hybrid DFT (HSE06) gives Sn3Pb3O8 (Pm) (remark: doubtful: it includes the strain energy of another functional's geometry) an energy of mixing ΔE_mix (reference states: Pb3O4 and Sn3O4, both in space group Pbam) of 177.6 meV atom⁻¹.